Calculated properties

TiMoSSe3 in P3m1, neutral selenium on the molybdenum site (Se_Mo), 24-atom supercell, referenced to the pure elements; PET-MAD-S 1.6 (machine-learned potential) (remark: doubtful: it includes the strain energy of another functional's geometry); formation energy 5.4 eV
Ge2SSe3 in C2, Ga substituting for Ge (next to 2 S and 2 Se), 1 in 12; GGA-PBE (remark: doubtful: the moment doesn't fit the electron count, so bands are partly filled on this k-mesh); net spin moment of the cell 0.751 μB; largest spin moment on one atom 0.141 μB